[DFT-HSE06] a Si dangling bond (backed by three Si) near the interface of Al2O3 on Si(001), 0.9 Å into the Si from interface 1, the upper (001) face of Si against Al2O3, total charge 0, reaction: Si-H + H2O → Si-OH + H2 (remark: one path at one site in one model; a route with other bond changes is lower; an end point may not be fully relaxed; more than one step, with one saddle converged; not checked against measurements): transition-state energy ETS referenced to the isolated neutral passivated dangling bond and H2O(g) = 0.93 eV